Compound, Case, Theory, Remark, "Change from the bulk in the spacing between cation layers 1 and 2 (counted from the surface, mean of both faces) [%]", "Change from the bulk in the spacing between cation layers 2 and 3 (counted from the surface, mean of both faces) [%]", "Change from the bulk in the spacing between cation layers 3 and 4 (counted from the surface, mean of both faces) [%]", "Change from the bulk in the spacing between cation layers 4 and 5 (counted from the surface, mean of both faces) [%]"
nonpolar o-phase (Pbcn) ZrO₂ (011) film with 8 layers of metal ions and vacuum on both sides, "planes indexed using lattice constants 5.0, 5.6, 5.2 Å, after adsorption of 2 H₂O on each face of the 38 Å² cell", r²SCAN+rVV10, not checked against measurements; the Pbcn crystal isn't quite a minimum; it may have no barrier to the lower form; only metastable, -4.2, 0.4, -0.3, 0.3